{"compound": "Pd8SiGe3", "space_group": "I4mm, #107", "method": "DFT (r2SCAN)", "V/N [Å3/atom]": 15.3}